Computed values

When silver diffusing by the vacancy mechanism in ruthenium monosilicide [Pm$\bar{3}$m, #221] (on Ru's site, paired with a vacancy of Ru) is calculated with optB86b-vdW on r²SCAN geometries (remark: the same calculation in r2SCAN missed its lab check; may not be converged with the cell's size; an upper bound), the diffusion activation energy at constant vacancy concentration is 3.22 eV. We ran r²SCAN on Ir migration by the vacancy mechanism in NbB2 [P6/mmm] (on Nb's site, paired with a vacancy of Nb) (remark: this method missed its lab check; the ideal crystal is unstable in this method; an upper bound) and found that its diffusion activation energy at constant vacancy concentration is 4.29 eV. When iron diffusing by the vacancy mechanism in titanium diboride [P6/mmm, #191] (on Ti's site, paired with a vacancy of Ti) is calculated with PBEsol on r²SCAN geometries (remark: the same calculation in r2SCAN missed its lab check; may not be converged with the cell's size), the diffusion activation energy at constant vacancy concentration is 5.22 eV. When W migration by the vacancy mechanism in IrAl [Pm-3m] (on Ir's site, paired with a vacancy of Ir) is calculated with r²SCAN (remark: this method missed its lab check; the ideal crystal is unstable in this method; may not be converged with the cell's size; a structure wasn't relaxed in its final electronic state; an upper bound), the diffusion activation energy at constant vacancy concentration is 5.38 eV. When iridium diffusing by the vacancy mechanism in diniobium nitride [P$\bar{3}$1m, #162] (on Nb's site, paired with a vacancy of Nb) is calculated with PBEsol on r²SCAN geometries (remark: the same calculation in r2SCAN missed its lab check), the diffusion activation energy at constant vacancy concentration is 2.43 eV. We ran RPBE on r²SCAN geometries on rhenium diffusing by the vacancy mechanism in ditungsten carbide [P$\bar{3}$1m, #162] (on W's site, paired with a vacancy of W) (remark: the same calculation in r2SCAN missed its lab check) and found that its diffusion activation energy at constant vacancy concentration is 2.51 eV. We ran optB86b-vdW on r²SCAN geometries on cadmium diffusing by the vacancy mechanism in rhodium silicide [Pnma, #62] (on Si's site, paired with a vacancy of Si, axes b < a < c) (remark: the same calculation in r2SCAN missed its lab check) and found that its diffusion activation energy at constant vacancy concentration is 0.69 eV. When beryllium diffusing by the vacancy mechanism in tantalum hemicarbide [P$\bar{3}$m1, #164] (on Ta's site, paired with a vacancy of Ta) is calculated with RPBE on r²SCAN geometries (remark: the same calculation in r2SCAN missed its lab check), the diffusion activation energy at constant vacancy concentration is 2.24 eV.